First-principles data

Calculations on an O atom (bonded to 4 Ga at 1.88 to 2.08 Å; 6.0 Å into the β-Ga2O3 from the interface) in a stack of amorphous Al2O3 on β-Ga2O3(-201) with PBEsol ΔSCF on HSE06 geometries (remark: atoms' shifts narrowly missed their lab check; one small model of the interface; the glass has partly ordered) yield an O 1s CLS vs. the average BE in the β-Ga2O3 interior of 0.26 eV, an initial-state part of the O 1s shift (relative to the mean line inside the β-Ga2O3) of 0.27 eV and a final-state (screening) part of the O 1s shift (relative to the mean line inside the β-Ga2O3) of -0.01 eV.
Calculations on W(110) with adsorbed WCl6 with rev-vdW-DF2 (remark: some starts fell apart, so it may be short-lived) yield a minimum bond length from adsorbed-species chlorine to surface tungsten of 2.48 Å and a maximum W-Cl bond length within the adsorbate of 2.56 Å.
Calculations on the reaction of RhCl3 with N2H4 to form Rh(NH2NH)Cl2 and HCl in the gas phase with ωB97X-D3(BJ) (remark: a ground state's spin is unsure) yield a Rh–Cl interatomic distance for the bond that reacts in the first reactant of 2.16 Å, a Mayer bond order in reactant 1 of the Rh–Cl bond involved in the reaction of 1.09 and a Hirshfeld stockholder charge of the first reactant's rhodium atom of 0.47 e.
Calculations on the CH2CH2OH⁺ (rearranged structure) + OH⁻ ion-pair channel of electron collisions with HOCH2CH2OH in the gas phase (parent molecule: ethylene glycol) with PBE0-D3(BJ)//ωB97X-D3(BJ) (remark: not checked against measurements) yield a reaction threshold energy from thermochemistry at 0 K of 8.75 eV.